formula, space group, case, theory, result, measured
(11-20) PbSnSSe surface, P3m1, film thickness 6.2 Å, DFT-PBEsol, ⟨dNN⟩ 2.621 angstrom; slab thickness between the outermost nuclei 3.937 angstrom; separation of the closest pair of atoms 2.533 angstrom, -
SiGe, Pmma, "(001) surface, 22.0 Å film, hydrogen-capped", DFT (LDA), nucleus-to-nucleus film thickness excluding hydrogen atoms 20.50 angstrom; closest contact distance among atoms other than hydrogen 2.351 angstrom, -
MnAu2, I4/mmm, -, DFT-PBE, magnetic moment per atom 1.3 Bohr magnetons per atom, "saturation moment per atom = 1.16 μB (in a saturating field, field-induced ferromagnetic state, above 20 kOe)"
K5NaMnCl8, Immm, -, DFT-PBEsol, GH 9.83 GPa; E_VRH 25.01 GPa; ω_max(Γ) of the simulation cell 202.4 cm⁻¹; maximum atom-resolved spin moment 4.348 μ_B; mixing enthalpy with respect to Fm-3m Na6MnCl8 and Fm-3m K6MnCl8 9.981 meV atom⁻¹; ν (Hill average) 0.272, -